Computed values

TaCuAg2Te4 (P-42m), under 6 GPa by r2SCAN+D3(BJ)-ATM (remark: without LO-TO splitting) → highest-frequency Γ mode without LO–TO splitting 226 1/cm
Co3TlAl2 (P4/mmm) by LDA (remark: without LO-TO splitting) → highest-frequency Γ mode without LO–TO splitting 402 1/cm
TiSi4C5 (P3m1) by r²SCAN (remark: without LO-TO splitting) → highest-frequency Γ mode without LO–TO splitting 900 1/cm
CaClI (C2/m), at 1 GPa by PBEsol+D3 (remark: without LO-TO splitting) → highest-frequency Γ mode without LO–TO splitting 254 1/cm
LuNbO4 (lutetium niobate) (Pban) by PBEsol (remark: without LO-TO splitting) → highest-frequency Γ mode without LO–TO splitting 770 1/cm
YAl2N3 (Imm2) by r²SCAN (remark: without LO-TO splitting) → highest-frequency Γ mode without LO–TO splitting 715 1/cm
HfW3Se7Te (P3m1) by r2SCAN+D3(BJ) (remark: without LO-TO splitting) → highest-frequency Γ mode without LO–TO splitting 296 1/cm
Pb3BaO4 (I4mm) by r²SCAN (remark: without LO-TO splitting) → highest-frequency Γ mode without LO–TO splitting 466 1/cm